Relaxed structures from a DFT study of the ligand transfer F* + SiCl4 → Cl* + SiFCl3, which hands Cl to the added Zn atom (originally bonded to 5 F) on ZnF2(110) with one added ZnF2 unit

They can include metastable forms and reference structures, such as a clean host or a free molecule. Learned potentials proposed many of the starting structures, and made any amorphous part.

A slab (Cl4F98SiZn49), relaxed in r2SCAN+rVV10 with the first 40 atoms held:
152
Lattice="13.2354 0 0 6.6177 12.4841 0 0 0 27.5" pbc="T T F"
F 0.038 0 6
F 6.654 0 6
F 6.655 3.121 6
F 13.273 3.121 6
F 6.655 6.242 6
F 13.272 6.242 6
F 6.656 9.364 6
F 13.272 9.363 6
F 4.474 1.561 6.997
F 11.092 1.561 6.997
F 4.474 4.682 6.997
F 11.091 4.682 6.997
F 4.474 7.803 6.997
F 11.091 7.803 6.997
F 11.091 10.924 6.997
F 17.709 10.924 6.997
Zn 6.56 1.561 7.133
Zn 13.178 1.561 7.133
Zn 6.56 4.682 7.133
Zn 13.178 4.682 7.133
Zn 6.56 7.803 7.133
Zn 13.178 7.803 7.133
Zn 6.56 10.924 7.133
Zn 13.178 10.924 7.133
F 2.024 1.561 7.246
F 8.642 1.561 7.245
F 8.642 4.682 7.246
F 15.259 4.682 7.246
F 8.642 7.803 7.246
F 15.259 7.803 7.245
F 8.642 10.924 7.246
F 15.259 10.924 7.246
Zn 3.267 0 7.311
Zn 9.885 0 7.311
Zn 3.267 3.121 7.311
Zn 9.884 3.121 7.311
Zn 9.884 6.242 7.311
Zn 16.502 6.242 7.311
Zn 9.884 9.363 7.311
Zn 16.502 9.363 7.311
F 13.082 6.251 8.543
F 13.084 9.355 8.545
F 13.076 0.003 8.555
F 6.463 3.119 8.559
F 13.079 3.125 8.554
F 6.462 6.242 8.56
F 6.462 9.362 8.558
F 13.078 12.48 8.563
F 3.401 -0.001 9.27
F 10.016 0.005 9.264
F 3.399 3.104 9.265
F 10.012 3.145 9.27
F 3.376 6.251 9.265
F 10.03 6.254 9.286
F 10.033 9.34 9.27
F 16.611 9.359 9.267
F 1.319 1.553 10.447
F 7.933 1.56 10.441
F 14.556 4.674 10.419
F 7.926 10.929 10.441
F 14.558 10.93 10.424
Zn 9.919 1.567 10.548
Zn 13.23 3.109 10.547
Zn 3.31 4.679 10.539
F 7.936 4.685 10.455
Zn 13.23 6.223 10.51
F 7.939 7.797 10.469
F 14.546 7.808 10.501
Zn 13.23 9.386 10.516
Zn 6.613 0.008 10.572
Zn 3.306 1.551 10.585
Zn 6.616 3.126 10.561
Zn 9.921 4.701 10.611
Zn 6.618 6.243 10.566
Zn 9.933 7.781 10.636
Zn 16.545 7.806 10.564
Zn 6.62 9.359 10.556
Zn 9.918 10.927 10.558
Zn 16.542 10.928 10.556
Zn 19.842 12.481 10.554
F 5.295 1.563 10.684
F 11.905 1.559 10.659
F 5.29 4.682 10.655
F 11.919 4.678 10.669
F 5.287 7.801 10.654
F 11.948 7.805 10.709
F 11.92 10.925 10.674
F 18.52 10.921 10.652
F 3.215 3.143 11.847
F 9.818 9.391 11.826
F 3.235 0.003 11.881
F 9.832 3.098 11.855
F 9.845 6.217 11.935
F 16.461 6.239 11.853
F 16.464 9.37 11.864
F 16.439 12.479 11.862
F 13.378 3.094 12.545
F 13.448 6.152 12.525
F 13.472 9.469 12.548
F 0.09 0 12.554
F 6.755 3.12 12.561
F 6.705 6.233 12.565
F 6.67 9.361 12.553
F 13.405 12.482 12.576
F 11.307 7.872 13.529
Zn 13.329 7.802 13.638
Zn 3.355 3.136 13.796
Zn 9.973 3.115 13.808
F 11.27 4.632 13.824
Zn 3.373 6.241 13.802
Zn 9.999 9.359 13.798
Zn 16.615 9.363 13.813
F 11.247 10.927 13.845
Zn 16.535 12.475 13.814
Zn 3.327 0.003 13.87
F 11.196 1.545 13.922
F 4.588 1.567 13.88
Zn 13.29 4.634 13.948
F 4.59 4.677 13.921
F 17.797 10.95 13.925
Zn 6.656 1.542 13.983
F 2.111 1.617 14.032
Zn 13.272 1.551 13.985
Zn 6.705 4.67 14
Zn 10.016 6.261 13.985
F 4.58 7.799 13.961
Zn 6.703 7.802 13.993
F 15.343 7.809 14.037
F 8.752 7.856 13.985
Zn 6.67 10.919 13.966
F 8.736 10.899 13.967
Zn 13.27 10.884 14.029
F 8.74 1.541 14.127
F 8.775 4.644 14.106
F 15.355 4.715 14.123
F 15.334 10.865 14.185
F 6.578 3.096 15.123
F 13.232 3.125 15.135
F 6.622 6.238 15.123
F 13.215 6.345 15.08
F 13.014 9.113 15.14
F 6.587 9.373 15.122
F 13.196 12.441 15.139
F 6.636 12.475 15.122
F 10.561 6.737 15.783
F 10.424 9.727 16.191
Zn 12.209 7.465 16.387
Cl 3.013 0.038 16.472
Si 10.448 10.847 17.335
Cl 12.309 11.253 17.89
Cl 12.749 7.818 18.39
Cl 9.268 10.225 18.815

A slab (Cl4F98SiZn49), relaxed in r2SCAN+rVV10 with the first 40 atoms held:
152
Lattice="13.2354 0 0 6.6177 12.4841 0 0 0 27.5" pbc="T T F"
F 0.038 0 6
F 6.654 0 6
F 6.655 3.121 6
F 13.273 3.121 6
F 6.655 6.242 6
F 13.272 6.242 6
F 6.656 9.364 6
F 13.272 9.363 6
F 4.474 1.561 6.997
F 11.092 1.561 6.997
F 4.474 4.682 6.997
F 11.091 4.682 6.997
F 4.474 7.803 6.997
F 11.091 7.803 6.997
F 11.091 10.924 6.997
F 17.709 10.924 6.997
Zn 6.56 1.561 7.133
Zn 13.178 1.561 7.133
Zn 6.56 4.682 7.133
Zn 13.178 4.682 7.133
Zn 6.56 7.803 7.133
Zn 13.178 7.803 7.133
Zn 6.56 10.924 7.133
Zn 13.178 10.924 7.133
F 2.024 1.561 7.246
F 8.642 1.561 7.245
F 8.642 4.682 7.246
F 15.259 4.682 7.246
F 8.642 7.803 7.246
F 15.259 7.803 7.245
F 8.642 10.924 7.246
F 15.259 10.924 7.246
Zn 3.267 0 7.311
Zn 9.885 0 7.311
Zn 3.267 3.121 7.311
Zn 9.884 3.121 7.311
Zn 9.884 6.242 7.311
Zn 16.502 6.242 7.311
Zn 9.884 9.363 7.311
Zn 16.502 9.363 7.311
F 13.075 6.257 8.539
F 13.075 9.351 8.539
F 13.075 0 8.555
F 6.458 3.123 8.555
F 13.074 3.13 8.555
F 6.462 6.246 8.561
F 6.463 9.359 8.561
F 13.074 12.478 8.555
F 3.408 3.127 9.259
F 10.025 3.146 9.26
F 3.378 6.261 9.273
F 10.031 6.276 9.29
F 10.03 9.332 9.291
F 16.61 9.347 9.273
F 10.027 12.461 9.261
F 16.644 12.478 9.259
F 1.317 1.557 10.412
F 7.934 1.565 10.412
F 7.935 4.683 10.438
F 14.558 4.675 10.403
F 7.935 10.925 10.436
F 14.556 10.935 10.409
Zn 3.306 1.557 10.527
Zn 9.923 1.566 10.525
Zn 13.225 6.217 10.495
F 7.943 7.803 10.485
F 14.543 7.803 10.519
Zn 13.227 9.391 10.496
Zn 6.615 0.016 10.559
Zn 6.617 3.127 10.558
Zn 13.236 3.11 10.557
Zn 3.308 4.688 10.557
Zn 9.922 4.705 10.584
Zn 6.618 6.243 10.558
Zn 16.549 7.804 10.595
Zn 6.622 9.364 10.558
Zn 9.922 10.903 10.585
Zn 16.543 10.917 10.559
Zn 19.849 12.481 10.557
F 5.292 1.565 10.671
F 11.91 1.56 10.668
F 5.288 4.681 10.663
F 11.921 4.674 10.666
F 5.293 7.805 10.673
Zn 9.93 7.803 10.682
F 11.949 7.804 10.736
F 11.921 10.933 10.67
F 18.523 10.925 10.662
F 3.196 0.026 11.827
F 9.811 0.004 11.834
F 3.194 3.119 11.836
F 9.812 3.098 11.825
F 9.847 6.207 11.923
F 16.455 6.23 11.882
F 9.848 9.4 11.923
F 16.452 9.377 11.881
F 13.47 6.122 12.51
F 13.47 9.483 12.512
F 0.139 0.017 12.558
F 6.793 0.035 12.563
F 6.756 3.105 12.559
F 13.42 3.093 12.559
F 6.725 6.207 12.551
F 6.726 9.401 12.552
Zn 13.44 7.802 13.529
F 11.359 7.805 13.612
F 11.264 4.614 13.746
F 11.267 10.992 13.745
Zn 3.369 0.025 13.775
Zn 9.922 0.003 13.779
Zn 3.293 3.122 13.781
Zn 9.979 3.098 13.774
Zn 3.417 6.23 13.847
F 4.626 7.806 13.817
Zn 16.646 9.377 13.846
F 11.205 1.546 13.872
F 4.586 1.581 13.883
F 4.579 4.625 13.89
F 8.739 7.804 13.921
F 17.816 10.98 13.89
Zn 6.66 1.556 14
Zn 13.279 1.563 13.993
Zn 6.682 4.66 13.98
Zn 13.262 4.671 13.982
Zn 9.939 6.198 13.952
Zn 6.709 7.804 13.955
F 15.381 7.802 14.029
Zn 9.938 9.41 13.952
Zn 6.684 10.946 13.982
Zn 13.266 10.937 13.981
F 8.745 1.544 14.139
F 2.124 1.576 14.135
F 8.741 4.588 14.083
F 15.329 4.706 14.114
F 15.329 10.904 14.105
F 8.743 11.023 14.084
F 13.183 0.013 15.139
F 6.567 3.108 15.14
F 13.2 3.146 15.143
F 6.578 6.237 15.102
F 13.163 6.446 15.078
F 13.169 9.159 15.08
F 6.578 9.37 15.103
F 13.199 12.456 15.148
Zn 11.772 7.807 15.721
F 10.506 6.386 15.806
F 10.501 9.222 15.808
Cl 3.628 6.15 16.527
Cl 16.836 9.48 16.527
Si 16.275 7.81 17.553
Cl 14.277 7.795 17.848
Cl 17.213 7.817 19.327

A slab (Cl4F98SiZn49), relaxed in r2SCAN+rVV10 with the first 40 atoms held:
152
Lattice="13.2354 0 0 6.6177 12.4841 0 0 0 27.5" pbc="T T F"
F 0.038 0 6
F 6.654 0 6
F 6.655 3.121 6
F 13.273 3.121 6
F 6.655 6.242 6
F 13.272 6.242 6
F 6.656 9.364 6
F 13.272 9.363 6
F 4.474 1.561 6.997
F 11.092 1.561 6.997
F 4.474 4.682 6.997
F 11.091 4.682 6.997
F 4.474 7.803 6.997
F 11.091 7.803 6.997
F 11.091 10.924 6.997
F 17.709 10.924 6.997
Zn 6.56 1.561 7.133
Zn 13.178 1.561 7.133
Zn 6.56 4.682 7.133
Zn 13.178 4.682 7.133
Zn 6.56 7.803 7.133
Zn 13.178 7.803 7.133
Zn 6.56 10.924 7.133
Zn 13.178 10.924 7.133
F 2.024 1.561 7.246
F 8.642 1.561 7.245
F 8.642 4.682 7.246
F 15.259 4.682 7.246
F 8.642 7.803 7.246
F 15.259 7.803 7.245
F 8.642 10.924 7.246
F 15.259 10.924 7.246
Zn 3.267 0 7.311
Zn 9.885 0 7.311
Zn 3.267 3.121 7.311
Zn 9.884 3.121 7.311
Zn 9.884 6.242 7.311
Zn 16.502 6.242 7.311
Zn 9.884 9.363 7.311
Zn 16.502 9.363 7.311
F 13.078 6.254 8.544
F 13.079 9.351 8.545
F 13.078 0.001 8.557
F 6.461 3.121 8.558
F 13.078 3.127 8.557
F 6.463 6.245 8.561
F 6.463 9.36 8.561
F 13.079 12.478 8.559
F 10.021 0.003 9.262
F 3.405 3.118 9.261
F 10.022 3.14 9.262
F 3.377 6.247 9.266
F 10.03 6.274 9.288
F 10.03 9.333 9.288
F 16.612 9.358 9.266
F 10.022 12.464 9.263
F 1.317 1.561 10.426
F 7.935 1.561 10.425
F 7.933 4.684 10.448
F 14.559 4.674 10.413
F 7.933 10.921 10.446
F 14.559 10.93 10.417
Zn 3.306 1.559 10.541
Zn 9.924 1.562 10.541
Zn 13.227 6.219 10.507
F 7.939 7.802 10.494
F 14.545 7.803 10.502
Zn 13.227 9.386 10.51
Zn 6.617 0.011 10.566
Zn 6.617 3.123 10.561
Zn 13.234 3.11 10.564
Zn 3.308 4.678 10.552
Zn 9.923 4.7 10.579
Zn 6.617 6.242 10.563
Zn 16.545 7.803 10.556
Zn 6.617 9.363 10.563
Zn 9.923 10.906 10.584
Zn 16.543 10.927 10.554
Zn 6.617 12.481 10.558
F 5.293 1.562 10.673
F 11.911 1.559 10.673
F 5.286 4.676 10.655
F 11.923 4.674 10.668
F 5.287 7.802 10.656
Zn 9.93 7.805 10.678
F 11.949 7.803 10.739
F 11.923 10.93 10.671
F 18.521 10.929 10.653
F 3.198 0.028 11.828
F 9.817 3.095 11.828
F 3.201 3.129 11.856
F 9.857 6.203 11.909
F 16.461 6.24 11.857
F 9.853 9.401 11.912
F 16.463 9.364 11.858
F 16.437 12.477 11.856
F 13.478 6.135 12.523
F 13.477 9.468 12.532
F 0.119 0.013 12.558
F 6.804 0.02 12.57
F 6.738 3.105 12.562
F 13.419 3.102 12.57
F 6.67 6.214 12.56
F 6.67 9.39 12.557
F 11.341 7.807 13.639
Zn 13.396 7.8 13.591
F 11.264 10.999 13.747
Zn 3.364 0.028 13.78
Zn 3.313 3.134 13.807
Zn 9.978 3.092 13.778
F 11.265 4.602 13.759
Zn 3.391 6.235 13.801
Zn 16.628 9.368 13.801
Zn 16.543 12.468 13.808
F 11.205 1.54 13.894
F 4.59 1.581 13.89
F 4.573 4.657 13.928
Zn 9.94 6.207 13.929
F 8.721 7.803 13.859
Zn 9.934 9.402 13.941
F 17.806 10.948 13.924
Zn 6.665 1.547 13.999
Zn 13.284 1.567 13.986
Zn 6.683 4.66 13.992
Zn 13.259 4.684 14
F 4.592 7.8 13.958
Zn 6.706 7.801 13.981
F 15.371 7.802 14.048
Zn 6.68 10.943 13.992
Zn 13.256 10.919 14.005
F 8.734 11.025 14.048
F 8.748 1.531 14.138
F 2.131 1.59 14.134
F 8.738 4.584 14.053
F 15.34 4.737 14.161
F 15.339 10.864 14.163
F 13.186 0.022 15.135
F 6.571 3.1 15.139
F 6.615 6.231 15.118
F 13.125 6.433 15.095
F 13.131 9.163 15.114
F 6.606 9.371 15.113
F 13.226 3.145 15.151
F 13.217 12.451 15.153
F 10.438 6.39 15.782
F 10.44 9.238 15.793
Zn 11.732 7.822 15.858
Cl 12.033 4.344 17.642
Cl 12.338 7.608 18.189
Cl 9.402 6.117 18.718
Si 11.381 5.842 18.798
Cl 11.989 5.592 20.705

A slab (ClF97Zn49), relaxed in r2SCAN+rVV10 with the first 40 atoms held:
147
Lattice="13.2354 0 0 6.6177 12.4841 0 0 0 27.5" pbc="T T F"
F 0.038 0 6
F 6.654 0 6
F 6.655 3.121 6
F 13.273 3.121 6
F 6.655 6.242 6
F 13.272 6.242 6
F 6.656 9.364 6
F 13.272 9.363 6
F 4.474 1.561 6.997
F 11.092 1.561 6.997
F 4.474 4.682 6.997
F 11.091 4.682 6.997
F 4.474 7.803 6.997
F 11.091 7.803 6.997
F 11.091 10.924 6.997
F 17.709 10.924 6.997
Zn 6.56 1.561 7.133
Zn 13.178 1.561 7.133
Zn 6.56 4.682 7.133
Zn 13.178 4.682 7.133
Zn 6.56 7.803 7.133
Zn 13.178 7.803 7.133
Zn 6.56 10.924 7.133
Zn 13.178 10.924 7.133
F 2.024 1.561 7.246
F 8.642 1.561 7.245
F 8.642 4.682 7.246
F 15.259 4.682 7.246
F 8.642 7.803 7.246
F 15.259 7.803 7.245
F 8.642 10.924 7.246
F 15.259 10.924 7.246
Zn 3.267 0 7.311
Zn 9.885 0 7.311
Zn 3.267 3.121 7.311
Zn 9.884 3.121 7.311
Zn 9.884 6.242 7.311
Zn 16.502 6.242 7.311
Zn 9.884 9.363 7.311
Zn 16.502 9.363 7.311
F 13.083 6.249 8.544
F 13.086 9.356 8.546
F 13.071 0.005 8.555
F 6.462 3.119 8.561
F 13.078 3.125 8.556
F 6.458 6.242 8.56
F 6.459 9.36 8.557
F 13.076 12.48 8.565
F 3.417 0.011 9.259
F 10.022 0.005 9.266
F 3.404 3.116 9.267
F 10.017 3.142 9.272
F 3.381 6.249 9.267
F 10.035 6.249 9.287
F 10.044 9.323 9.264
F 16.617 9.361 9.268
F 1.325 1.555 10.435
F 7.936 1.558 10.442
F 7.938 4.685 10.448
F 14.561 4.671 10.422
F 7.93 10.933 10.404
F 14.56 10.933 10.423
Zn 13.233 6.223 10.51
F 7.945 7.794 10.459
F 14.548 7.807 10.497
Zn 13.237 9.386 10.519
Zn 9.922 10.922 10.507
Zn 6.616 0.008 10.576
Zn 3.31 1.563 10.571
Zn 9.923 1.568 10.553
Zn 6.621 3.125 10.564
Zn 13.234 3.108 10.552
Zn 3.312 4.679 10.556
Zn 9.923 4.7 10.614
Zn 6.619 6.242 10.564
Zn 9.937 7.77 10.645
Zn 16.549 7.806 10.564
Zn 6.628 9.36 10.555
Zn 16.547 10.93 10.56
Zn 19.847 12.481 10.558
F 5.295 1.564 10.69
F 11.911 1.556 10.675
F 5.291 4.679 10.665
F 11.923 4.675 10.678
F 5.293 7.805 10.664
F 11.948 7.807 10.701
F 11.918 10.922 10.673
F 18.527 10.923 10.666
F 9.78 9.414 11.804
F 9.84 12.474 11.842
F 3.212 3.128 11.866
F 9.833 3.103 11.859
F 9.842 6.213 11.942
F 16.46 6.239 11.857
F 16.461 9.369 11.861
F 16.435 12.481 11.863
F 13.451 6.152 12.521
F 6.726 9.377 12.55
F 6.77 3.119 12.561
F 13.406 3.084 12.552
F 6.717 6.235 12.56
F 13.471 9.476 12.551
F 6.766 12.479 12.559
F 13.388 12.479 12.581
F 11.297 7.888 13.459
Zn 13.317 7.803 13.639
Zn 3.36 3.119 13.821
Zn 9.978 3.126 13.814
F 11.278 4.648 13.842
Zn 3.373 6.235 13.808
Zn 9.984 9.364 13.751
Zn 16.611 9.361 13.813
Zn 9.958 12.482 13.795
Zn 16.551 12.477 13.818
F 4.595 1.538 13.889
F 11.207 1.556 13.901
F 4.592 4.666 13.914
F 4.579 7.795 13.938
F 11.23 10.916 13.899
F 17.804 10.946 13.895
Zn 6.674 1.533 13.993
Zn 13.286 1.549 14.001
Zn 13.301 4.636 13.95
Zn 6.715 4.669 13.997
Zn 10.048 6.282 14.011
Zn 6.702 7.797 13.985
F 15.34 7.807 14.036
F 8.759 7.865 13.994
Zn 6.676 10.92 13.983
F 8.753 1.545 14.128
F 2.143 1.572 14.114
F 8.794 4.666 14.126
F 15.363 4.704 14.129
F 8.768 10.931 14.098
Zn 13.273 10.877 14.061
F 15.342 10.867 14.184
F 6.584 3.095 15.116
F 13.239 3.128 15.133
F 6.62 6.236 15.114
F 13.212 6.346 15.069
F 12.978 9.12 15.126
F 6.562 9.362 15.107
F 13.214 12.44 15.15
F 19.837 12.474 15.126
F 10.62 6.883 15.779
Zn 12.291 7.481 16.452
Cl 13.069 7.872 18.352

A slab (Cl4F98SiZn49), relaxed in r2SCAN+rVV10 with the first 40 atoms held:
152
Lattice="13.2354 0 0 6.6177 12.4841 0 0 0 27.5" pbc="T T F"
F 0.038 0 6
F 6.654 0 6
F 6.655 3.121 6
F 13.273 3.121 6
F 6.655 6.242 6
F 13.272 6.242 6
F 6.656 9.364 6
F 13.272 9.363 6
F 4.474 1.561 6.997
F 11.092 1.561 6.997
F 4.474 4.682 6.997
F 11.091 4.682 6.997
F 4.474 7.803 6.997
F 11.091 7.803 6.997
F 11.091 10.924 6.997
F 17.709 10.924 6.997
Zn 6.56 1.561 7.133
Zn 13.178 1.561 7.133
Zn 6.56 4.682 7.133
Zn 13.178 4.682 7.133
Zn 6.56 7.803 7.133
Zn 13.178 7.803 7.133
Zn 6.56 10.924 7.133
Zn 13.178 10.924 7.133
F 2.024 1.561 7.246
F 8.642 1.561 7.245
F 8.642 4.682 7.246
F 15.259 4.682 7.246
F 8.642 7.803 7.246
F 15.259 7.803 7.245
F 8.642 10.924 7.246
F 15.259 10.924 7.246
Zn 3.267 0 7.311
Zn 9.885 0 7.311
Zn 3.267 3.121 7.311
Zn 9.884 3.121 7.311
Zn 9.884 6.242 7.311
Zn 16.502 6.242 7.311
Zn 9.884 9.363 7.311
Zn 16.502 9.363 7.311
F 13.081 6.25 8.543
F 13.076 9.356 8.54
F 13.081 0.003 8.56
F 6.455 3.119 8.552
F 13.076 3.128 8.563
F 6.46 6.245 8.556
F 6.46 9.363 8.559
F 13.075 12.482 8.553
F 10.022 0.018 9.264
F 3.401 3.116 9.264
F 10.024 3.124 9.269
F 3.385 6.246 9.265
F 10.033 6.271 9.273
F 10.03 9.351 9.289
F 16.618 9.355 9.263
F 10.015 12.461 9.272
F 1.317 1.561 10.44
F 7.937 1.57 10.438
F 7.927 4.674 10.424
F 14.56 4.677 10.418
F 7.936 10.923 10.447
F 14.556 10.935 10.408
Zn 6.613 0.014 10.546
Zn 3.304 1.552 10.548
Zn 6.624 6.248 10.549
Zn 13.231 6.22 10.513
F 7.939 7.814 10.46
F 14.547 7.797 10.488
Zn 13.229 9.384 10.503
Zn 16.545 10.927 10.536
Zn 9.925 1.574 10.582
Zn 6.609 3.126 10.552
Zn 13.233 3.116 10.57
Zn 3.309 4.675 10.553
Zn 9.918 4.683 10.554
Zn 9.931 7.828 10.649
Zn 16.547 7.8 10.562
Zn 6.619 9.366 10.561
Zn 9.92 10.903 10.613
Zn 6.617 12.481 10.562
F 5.289 1.565 10.667
F 11.913 1.561 10.688
F 5.288 4.686 10.66
F 11.92 4.683 10.677
F 5.29 7.806 10.664
F 11.946 7.799 10.706
F 11.92 10.93 10.674
F 18.526 10.926 10.66
F 9.784 6.209 11.832
F 16.454 9.369 11.848
F 16.441 12.465 11.84
F 3.216 0.021 11.859
F 3.202 3.125 11.859
F 9.836 3.124 11.878
F 16.463 6.234 11.858
F 9.841 9.394 11.944
F 6.766 0.035 12.546
F 13.483 6.14 12.545
F 6.705 6.24 12.543
F 13.453 9.459 12.51
F 6.73 3.124 12.555
F 13.422 3.123 12.573
F 6.717 9.38 12.562
F 6.783 12.482 12.563
F 11.301 7.742 13.492
Zn 13.322 7.808 13.626
Zn 3.368 0.003 13.809
F 11.223 1.546 13.837
Zn 3.293 3.132 13.811
F 11.253 4.693 13.794
Zn 3.383 6.245 13.806
Zn 9.997 6.25 13.802
Zn 16.6 9.367 13.796
F 11.277 10.966 13.832
Zn 16.597 12.471 13.787
F 4.585 1.58 13.916
Zn 9.964 3.118 13.862
F 4.563 4.653 13.907
F 4.578 7.816 13.933
F 17.829 10.927 13.914
Zn 13.3 10.977 13.94
Zn 6.666 1.575 13.992
Zn 13.287 1.585 13.979
Zn 6.671 4.687 13.953
F 8.745 4.688 14.047
Zn 13.268 4.725 14.025
Zn 6.702 7.819 13.971
F 8.754 7.758 14.01
F 15.342 7.791 14.034
Zn 10.04 9.336 14.012
Zn 6.715 10.941 14.004
F 8.746 1.511 14.052
F 2.129 1.574 14.132
F 15.36 10.898 14.118
F 8.792 10.955 14.138
F 15.337 4.743 14.186
F 13.196 0.032 15.125
F 6.637 3.138 15.125
F 13.211 3.173 15.14
F 6.532 6.248 15.091
F 12.971 6.493 15.127
F 13.231 9.268 15.052
F 6.623 9.373 15.121
F 13.222 12.482 15.132
F 10.626 8.805 15.803
F 10.163 5.925 16.135
Cl 10.23 3.02 16.446
Zn 12.288 8.121 16.407
Si 9.745 4.846 17.245
Cl 7.797 4.985 17.591
Cl 13.159 7.811 18.296
Cl 10.866 5.154 18.859

A slab (Cl4F98SiZn49), relaxed in r2SCAN+rVV10 with the first 40 atoms held:
152
Lattice="13.2354 0 0 6.6177 12.4841 0 0 0 27.5" pbc="T T F"
F 0.038 0 6
F 6.654 0 6
F 6.655 3.121 6
F 13.273 3.121 6
F 6.655 6.242 6
F 13.272 6.242 6
F 6.656 9.364 6
F 13.272 9.363 6
F 4.474 1.561 6.997
F 11.092 1.561 6.997
F 4.474 4.682 6.997
F 11.091 4.682 6.997
F 4.474 7.803 6.997
F 11.091 7.803 6.997
F 11.091 10.924 6.997
F 17.709 10.924 6.997
Zn 6.56 1.561 7.133
Zn 13.178 1.561 7.133
Zn 6.56 4.682 7.133
Zn 13.178 4.682 7.133
Zn 6.56 7.803 7.133
Zn 13.178 7.803 7.133
Zn 6.56 10.924 7.133
Zn 13.178 10.924 7.133
F 2.024 1.561 7.246
F 8.642 1.561 7.245
F 8.642 4.682 7.246
F 15.259 4.682 7.246
F 8.642 7.803 7.246
F 15.259 7.803 7.245
F 8.642 10.924 7.246
F 15.259 10.924 7.246
Zn 3.267 0 7.311
Zn 9.885 0 7.311
Zn 3.267 3.121 7.311
Zn 9.884 3.121 7.311
Zn 9.884 6.242 7.311
Zn 16.502 6.242 7.311
Zn 9.884 9.363 7.311
Zn 16.502 9.363 7.311
F 13.084 6.249 8.545
F 13.085 9.356 8.545
F 13.072 0.005 8.554
F 6.463 3.118 8.562
F 13.08 3.125 8.556
F 6.458 6.241 8.56
F 6.456 9.362 8.555
F 13.077 12.479 8.565
F 3.414 0.01 9.259
F 10.021 0.012 9.267
F 3.402 3.117 9.266
F 10.013 3.142 9.279
F 3.378 6.249 9.268
F 10.035 6.238 9.284
F 10.047 9.329 9.261
F 16.615 9.361 9.267
F 1.325 1.554 10.434
F 14.561 4.67 10.424
F 7.94 7.798 10.448
F 7.931 10.931 10.403
F 14.557 10.931 10.424
F 7.934 1.558 10.451
F 7.934 4.683 10.465
Zn 13.232 6.223 10.51
F 14.549 7.808 10.496
Zn 13.236 9.386 10.518
Zn 9.921 10.926 10.51
Zn 6.616 0.008 10.577
Zn 3.308 1.564 10.569
Zn 9.923 1.571 10.57
Zn 6.618 3.123 10.566
Zn 13.233 3.108 10.552
Zn 3.311 4.679 10.555
Zn 9.922 4.693 10.635
Zn 6.619 6.243 10.562
Zn 9.935 7.774 10.621
Zn 16.547 7.805 10.565
Zn 6.625 9.36 10.552
Zn 16.546 10.93 10.554
Zn 19.846 12.48 10.553
F 5.292 1.559 10.683
F 11.914 1.556 10.678
F 5.289 4.68 10.661
F 11.926 4.674 10.682
F 5.29 7.807 10.658
F 11.95 7.81 10.7
F 11.917 10.923 10.675
F 18.527 10.922 10.664
F 9.783 9.411 11.799
F 9.841 12.478 11.847
F 3.219 3.127 11.867
F 9.836 3.096 11.88
F 9.839 6.239 11.919
F 16.462 6.237 11.861
F 16.463 9.369 11.862
F 16.43 12.468 11.861
F 13.468 6.16 12.52
F 6.725 9.373 12.549
F 6.731 3.106 12.566
F 13.431 3.08 12.555
F 6.691 6.248 12.559
F 13.47 9.475 12.553
F 6.774 12.468 12.553
F 13.378 12.476 12.588
F 11.3 7.889 13.476
Zn 13.32 7.802 13.642
Zn 9.987 9.367 13.743
Zn 3.339 0.001 13.799
F 11.222 1.531 13.847
Zn 3.36 3.117 13.819
F 11.29 4.683 13.755
Zn 3.366 6.23 13.811
Zn 16.614 9.357 13.812
Zn 16.556 12.472 13.817
F 4.595 1.537 13.919
Zn 9.989 3.133 13.856
Zn 13.291 4.633 13.941
F 4.587 4.664 13.933
F 4.576 7.79 13.949
F 11.233 10.918 13.9
F 17.809 10.942 13.909
Zn 6.682 1.528 14.008
Zn 13.28 1.54 13.986
Zn 6.714 4.667 13.987
F 8.769 4.705 14.009
Zn 10.04 6.283 13.986
Zn 6.701 7.791 13.99
F 15.34 7.804 14.044
F 8.759 7.874 14.003
Zn 6.682 10.91 13.969
Zn 13.276 10.881 14.05
F 8.753 1.524 14.122
F 2.137 1.579 14.121
F 15.353 4.695 14.138
F 8.773 10.929 14.096
F 15.344 10.859 14.186
F 6.62 3.098 15.127
F 13.172 3.121 15.134
F 6.618 6.229 15.12
F 13.221 6.339 15.078
F 12.974 9.112 15.133
F 6.563 9.359 15.109
F 6.643 12.463 15.119
F 13.217 12.428 15.165
F 10.611 6.82 15.78
F 10.155 3.394 15.99
Zn 12.274 7.466 16.436
Cl 11.384 1.118 17.294
Si 10.643 2.975 17.465
Cl 12.008 4.321 18.042
Cl 13.002 7.888 18.358
Cl 9.008 3.025 18.62
